r2SCAN meta-GGA run on oP10-CrB4 (001) surface, slab thickness = 7.1 Å finished: work function φ = 4.8 eV
MACE-MPA-0 (machine-learned potential) run on CaMgP (I4/mmm), In substituting for Mg, 1 in 10 finished: substitution energy = 0.4 eV